compound  symmetry  functional  remark  result
ε-Hf3N2  -  r²SCAN  -  density 13.50 g/cm³; energy above competing phases -28 meV/atom; cohesive energy 7.34 eV/atom; states at Fermi level 0.25 per eV per atom
NiZn on amorphous Al2O3  -  r²SCAN  a learned potential made the glass  work function of the parted electrode 4.12 eV; unrelaxed work of separation 1.01 J/m²
TiSi(001)/LaCuO2(11-20) stack, lattice match 3  -  r2SCAN+rVV10  this method failed a lab check: work of separation  work of separation 1.66 J/m²
Ag3PO4(100)/NdSF(001) stack  -  r2SCAN+rVV10  -  work of separation 1.31 J/m²; shortest distance across 2.31 Å; interface dipole -0.00384 eV
Pnma MoO3(100) on Fm-3m RbI(110)  -  r2SCAN+rVV10 with HSE06 band edges  -  valence offset (film less substrate) -2.67 eV; conduction offset (film less substrate) -4.07 eV
tetragonal Mo5As4  #87  r2SCAN+rVV10  -  work of adhesion to Zn(0001) by r2SCAN+rVV10 1.35 J/m²; energy of the interface with Zn(0001) by r2SCAN+rVV10 0.55 J/m²; wetting ratio with Zn(0001) by r2SCAN+rVV10 1.134
monolayer PtSeS stacked on monolayer PbI2  -  r2SCAN+rVV10  -  binding energy 10.7 meV/Å²; spacing 3.55 Å; interface dipole 0.118 eV
AgInTe2(110) with a BP(110) overlayer  -  r2SCAN+rVV10 with HSE06 band edges  -  valence offset (film less substrate) -0.105 eV; conduction offset (film less substrate) 1.05 eV
CuInSe2(110) with a hexagonal MoS2(0001) overlayer  -  r2SCAN+rVV10 with HSE06 band edges  -  valence offset (film less substrate) -0.124 eV; conduction offset (film less substrate) 0.580 eV
Fd-3m C(110) on F-43m ScAuSn(110)  -  r2SCAN+rVV10 with HSE06 band edges  -  valence offset (film less substrate) -1.33 eV; conduction offset (film less substrate) 3.82 eV
a-HfO2–Ta3Ni interface  -  r2SCAN with HSE06 band edges  a learned potential made the glass; doubtful  hole barrier 4.02 eV
GaP(110) with a CuCl(110) overlayer  -  r2SCAN+rVV10 with HSE06 band edges  -  valence offset (film less substrate) -0.216 eV; conduction offset (film less substrate) -0.0646 eV
monolayer AlOCl stacked on monolayer HfSSe  -  r2SCAN+rVV10 with HSE06 band edges  this method failed a lab check: barrier for holes  hole barrier from the lower sheet into the upper 2.68 eV
ZnAl2Se4(001)/Si(100) stack, lattice match 2  -  r2SCAN+rVV10  -  work of separation 0.543 J/m²; shortest distance across 2.37 Å; interface dipole 0.121 eV
YVO4(100) with a CsS(011) overlayer  -  r2SCAN+rVV10 with HSE06 band edges  -  valence offset (film less substrate) 3.63 eV; conduction offset (film less substrate) 1.88 eV
Ba2ZrS4(001)/AlP(100) stack  -  r2SCAN+rVV10  -  work of separation 0.827 J/m²; shortest distance across 2.27 Å; interface dipole -2.57 eV
CuAl(11-2)/hexagonal MoS2(0001) stack  -  r2SCAN+rVV10  this method failed a lab check: work of separation  work of separation 0.683 J/m²
In0.3125Ga0.6875Sb/GaSb on In0.3125Ga0.6875Sb(001)  -  HSE06 with spin–orbit coupling  -  electron barrier from the first layer into the second 0.0824 eV; hole barrier from the first layer into the second -0.0682 eV; calculated first layer's gap 0.282 eV; calculated second layer's gap 0.296 eV
Ta(110)/tetragonal zirconia-structured ZrO2(101)  -  r2SCAN+rVV10  -  spacing 1.30 Å
VN(100)/NiAl(110) stack  -  r2SCAN+rVV10  -  work of separation 1.77 J/m²; shortest distance across 1.93 Å; contact potential -1.15 eV
C2/m NbSb2(20-1) on C2/m TaSb2(20-1)  -  r2SCAN+rVV10  -  work of separation 2.03 J/m²; shortest distance across 2.79 Å; contact potential -0.0380 eV
β-MoTe2(001)/Cu2MgSiSe4(110) stack  -  r2SCAN+rVV10  this method failed a lab check: work of separation  work of separation 0.266 J/m²
Ir on top of BAs(110)  -  r2SCAN with HSE06 band edges  this method failed a lab check: a barrier's change between two contacts on one III–V crystal; this method failed a lab check: a barrier's change between two nitrides or other such compounds on Si or Ge  electron barrier 1.38 eV; hole barrier 0.385 eV
C2/c LaNbO4(110) on R-3 TiNb3O6(11-20), fit 2  -  r2SCAN+rVV10  -  work of separation 0.793 J/m²; shortest distance across 2.01 Å; interface dipole -0.643 eV